Q: What does HSE06+D3(BJ) give for Ta₂Mo₂S₇Te [P3m1]?
A: The D(E) averaged from about 0.4 eV below to about 0.4 eV above E_F is 0.279 states/eV per atom.

Q: What does r2SCAN meta-GGA give for Cu₆Hf₂TaAs₆ [P-31m] (+3% (11-20) biaxial strain)?
A: The D(E) averaged from about 0.4 eV below to about 0.4 eV above E_F is 0.346 states/eV per atom, the elastic strain energy is 16.51 meV/atom and the average in-plane stress (tensile positive) is 5.296 GPa.

Q: What does DFT (PBEsol) give for Zn₇CuO₈ [P4/mmm]?
A: The D(E) averaged from about 0.4 eV below to about 0.4 eV above E_F is 0.133 states/eV per atom, the spin polarisation of the electronic states near the Fermi level is -11.56 %, the Voigt–Reuss–Hill shear modulus is 63.46 GPa, the polycrystalline Young's modulus (Hill) is 171.2 GPa, the C11 is 249.3 GPa and the C12 is 157.4 GPa.

Q: What does BEEF-vdW give for W₂Au₁₀Zn₃Pd [Amm2] (-1.5% (001) biaxial strain)?
A: The D(E) averaged from about 0.4 eV below to about 0.4 eV above E_F is 0.504 states/eV per atom.

Q: What does SOGGA11 give for MnRu₂Zn [R-3m]?
A: The D(E) averaged from about 0.4 eV below to about 0.4 eV above E_F is 1.104 states/eV per atom and the largest single-site spin moment (m_max) is 2.344 μ_B.

Task: estimate the DFT (PBEsol) result for HfMo3Cr2N6 [P3m1].
Answer: D(E) averaged from about 0.4 eV below to about 0.4 eV above E_F 0.554 states/eV per atom

Task: estimate the optB88-vdW+SOC result for TiZr₃S₄Se₄ [P3m1].
Answer: D(E) averaged from about 0.4 eV below to about 0.4 eV above E_F 0.458 states/eV per atom

Task: estimate the HSE06+D3(BJ) result for 4Hc-tantalum diselenide [P6₃mc].
Answer: D(E) averaged from about 0.4 eV below to about 0.4 eV above E_F 0.508 states/eV per atom

Q: What does WC give for Cu₂ZnGeSTe₃ [Amm2]?
A: The D(E) averaged from about 0.4 eV below to about 0.4 eV above E_F is 0.373 states/eV per atom.

Q: What does r2SCAN meta-GGA give for GdSn₃ [P4/mmm]?
A: The D(E) averaged from about 0.4 eV below to about 0.4 eV above E_F is 0.499 states/eV per atom and the largest single-site spin moment (m_max) is 7.188 μ_B.

Task: estimate the HSE06 hybrid DFT result for Ta3WTi2C6 [P-3m1] (+1% uniaxial strain along [11-20]).
Answer: D(E) averaged from about 0.4 eV below to about 0.4 eV above E_F 0.261 states/eV per atom, elastic strain energy 1.762 meV/atom and uniaxial normal stress (compression negative) 5.303 GPa

Task: estimate the v2-sregTM result for Zr₃Ni₄Si₃Ge [Imm2] (-2% (001) biaxial strain).
Answer: D(E) averaged from about 0.4 eV below to about 0.4 eV above E_F 0.400 states/eV per atom

Task: estimate the DFT-LDA result for Ba₆Re₂N₆O [R-3].
Answer: D(E) averaged from about 0.4 eV below to about 0.4 eV above E_F 0.558 states/eV per atom and largest single-site spin moment (m_max) 0.000 μ_B

Task: estimate the rev-vdW-DF2 result for Al₃B₅N₆As₂ [Pmm2].
Answer: D(E) averaged from about 0.4 eV below to about 0.4 eV above E_F 0.219 states/eV per atom

Q: What does DFT (PBEsol) give for WMo10 [C2/m]?
A: The D(E) averaged from about 0.4 eV below to about 0.4 eV above E_F is 0.642 states/eV per atom.

Task: estimate the r2SCAN+SOC result for TiTa₂W₈ [C2/m].
Answer: D(E) averaged from about 0.4 eV below to about 0.4 eV above E_F 0.526 states/eV per atom

Q: What does AM05 give for Fe₄Co₈In₃Ga [Pm-3m]?
A: The D(E) averaged from about 0.4 eV below to about 0.4 eV above E_F is 0.675 states/eV per atom, the spin polarisation of the electronic states near the Fermi level is -32.39 % and the largest single-site spin moment (m_max) is 2.863 μ_B.

Task: estimate the HSE06 hybrid DFT result for Ti₈Si₂C₃N [Cm] ([001]–[010] shear strain: +1.5%).
Answer: D(E) averaged from about 0.4 eV below to about 0.4 eV above E_F 0.322 states/eV per atom, elastic strain energy 1.423 meV/atom and shearing stress 2.457 GPa

Q: What does MS0 give for Nb2MoReSe8 [P3m1] (on the lattice of Nb2MoReS8)?
A: The D(E) averaged from about 0.4 eV below to about 0.4 eV above E_F is 0.519 states/eV per atom, the spin polarisation of the electronic states near the Fermi level is 6.65 % and the largest single-site spin moment (m_max) is 0.356 μ_B.

Q: What does vdW-DF give for NaLi₅Se₆ [R32]?
A: The D(E) averaged from about 0.4 eV below to about 0.4 eV above E_F is 0.334 states/eV per atom.

Task: estimate the r2SCAN meta-GGA result for HfNi₆Al [Amm2] (with the lattice vectors of HfPd₆Al).
Answer: D(E) averaged from about 0.4 eV below to about 0.4 eV above E_F 0.777 states/eV per atom, spin polarisation of the electronic states near the Fermi level -33.53 % and largest single-site spin moment (m_max) 0.451 μ_B

Task: estimate the DFT (PBEsol) result for Hf₃CN₂ [C2/m].
Answer: D(E) averaged from about 0.4 eV below to about 0.4 eV above E_F 0.258 states/eV per atom and E − E(C2/m order, 50% unlike pairs) 9.500 meV/atom

Q: What does HISS give for pentaniobium trisilicide [I4/mcm] ([100] axis strained uniaxially by +1.5%)?
A: The D(E) averaged from about 0.4 eV below to about 0.4 eV above E_F is 0.314 states/eV per atom.

Q: What does vdW-DF2 give for PdSn₃P₄ [Pc]?
A: The D(E) averaged from about 0.4 eV below to about 0.4 eV above E_F is 0.273 states/eV per atom.